First-principles data

formula & symmetry & method & formation enthalpy [eV atom⁻¹] \\
\hline
Al$_{3}$Co$_{2}$Ru & P4/mmm, no. 123 & PBEsol & -0.6 \\
Cu$_{3}$Sr$_{2}$O$_{5}$ & Cmmm, no. 65 & PBEsol & -1.5 \\
In$_{3}$Pt$_{5}$ & Pbam, no. 55 & GAM & -0.5 \\
Al$_{6}$RhIr & C2/m, no. 12 & r2SCAN & -0.7 \\